We ran r²SCAN on Ir-193 Mossbauer data on IrRh5V2 (space group Amm2) and found that its isomer shift against Ir metal (Ir) is 1.19 mm/s.